Simulation summary

1. SbEt3 adsorbed on hydroxylated α-Al2O3(0001), with 15.3 bridging OH per nm², coverage 0.73 per nm², intact: r2SCAN+rVV10 shortest non-bonded adsorbate Sb to surface H distance 2.77 angstrom, largest Δd(Sb-C) on adsorption -0.011 angstrom